compound & theory & remark & Mo_Ir defect formation energy with chemical potentials from solid Mo and solid Ir [eV] \\
\hline
single molybdenum solute atom on a substitutional site 4.4 Å below the (111) surface of iridium & RPBE on rescaled rev-vdW-DF2 geometries & the same calculation in rev-vdW-DF2 missed its lab check on pure metals & -1.24 \\